DFT results

Compound & Symmetry & Theory & Formation energy [eV/atom] \\
\hline
hexagonal Y2Co3Ga & P6_3/mmc & r2SCAN & -0.3 \\
Ba4CrTa3O12 & Im-3m & r2SCAN+U & -3.2 \\
orthorhombic Pb2PtO4 & Pbam & r2SCAN & -1.0 \\
BaInAs & P3m1 & r2SCAN+rVV10 & -0.9 \\
monoclinic Ba3Sc2Sb4 & C2/m & r2SCAN+rVV10 & -1.2 \\
monoclinic Sr2SnBiP & P2_1/m & r2SCAN+rVV10 & -0.9 \\
triclinic C12H12O2S & P1 & r2SCAN+rVV10 & -0.1 \\
orthorhombic Sr2BiSnSe5 & Cmc2_1 & r2SCAN+rVV10 & -1.3 \\
rhombohedral Cs2KMo3F12 & R-3m & r2SCAN+U & -2.9 \\
tetragonal Fe3Ni & P4/mmm & r2SCAN & 0.0 \\
Rb2SbCl3F2 & P-1 & r2SCAN+rVV10 & -2.2 \\
tetragonal ordered Hf0.8Zr0.2Zn & P4/mmm & r2SCAN & -0.3 \\
tetragonal KCaInCl4 & I4mm & r2SCAN+rVV10 & -2.1 \\
cubic WSI & F-43m & r2SCAN & -0.5 \\
tetragonal Y2Pd9Sb & P4/mmm & r2SCAN & -0.7 \\
monoclinic K2NpI4Cl2 & C2/m & r2SCAN+rVV10 & -1.7 \\
tetragonal La2FeRh3As4 & P-4m2 & r2SCAN & -1.0 \\
monoclinic La4NiSb & P2_1/m & r2SCAN & -0.6 \\
tetragonal FeNi6Rh & P4/mmm & r2SCAN & 0.0 \\
tetragonal Hf2GeAs3 & P-4m2 & r2SCAN & -0.8 \\
triclinic RbMoH2Cl8 & P-1 & r2SCAN+U+rVV10 & -1.0 \\
tetragonal NaZnCrO4 & I-4 & r2SCAN+U & -1.8 \\
tetragonal CrNi7 & P4/mmm & r2SCAN & 0.0 \\
orthorhombic La2Co & Pnma & r2SCAN & 0.0 \\
tetragonal NiRhIn2 & P4/mmm & r2SCAN & -0.3 \\
SrLaMg4Pt2 & Amm2 & r2SCAN & -0.7 \\
monoclinic Ce4Ni6Al23 & C2/m & r2SCAN & -0.5 \\
apatite-type Ba5Os3O15Cl & - & r2SCAN & -2.2 \\
Fr(NH3)NH2 & Pnma & r2SCAN & -0.4 \\
monoclinic PbIn2I8 & C2/m & r2SCAN+rVV10 & -0.6 \\
monoclinic Sr3Cu2Ge4 & C2/m & r2SCAN & -0.6 \\
trigonal Ta2NbSe4S2 & P3m1 & r2SCAN+rVV10 & -1.0 \\